According to DFT-LDA, ZnI<sub>2</sub> (space group P4<sub>2</sub>/nmc) has a bulk modulus of 18 GPa.
At the LDA+SOC level, a 2D sheet of Ga<sub>2</sub>SeTe<sub>2</sub> (in the unit cell of Sc<sub>2</sub>SeTe<sub>2</sub>) shows a density of states within about 0.2 eV of the Fermi level of 0.503 states/eV per atom.